Compound & Symmetry & System & Theory & Remark & Calculated energy band gap [eV] & expt. \\
\hline
Cd$_{2}$SnSe$_{3}$S & Cm & Cm order with 67% unlike pairs & r2SCAN meta-GGA & - & 1.60 & - \\
ZnCu2GeS4 & Ama2 & biaxial ε∥ = -1.5%, (100) plane & HSE06 hybrid DFT & - & 0.00 & unstrained ZnCu2GeS4 (orthorhombic, Pmn21): band gap = 2.04 eV \\
Mg$_{2}$Hg$_{3}$Se$_{5}$ & I$\bar{4}$m2 & on the lattice of Mg2Hg3S5 & HSE06 hybrid DFT & - & 1.43 & - \\
Bi$_{2}$Sb$_{2}$Se$_{3}$Te$_{3}$ & Pm & - & HSE12s & - & 0.00 & - \\
Ge4SOTe2 & Fmm2 & - & HSE06 hybrid DFT & - & 0.63 & - \\
Ca$_{2}$MoO$_{5}$ & I4mm & - & DFT (PBEsol) & - & 3.18 & - \\
Hg6STe5 & P3m1 & - & M06-2X & - & 2.03 & - \\
CoNi$_{5}$O$_{8}$ & F$\bar{4}$3m & +2% biaxial strain in the (111) plane & HSE06 hybrid DFT & doubtful & 0.00 & - \\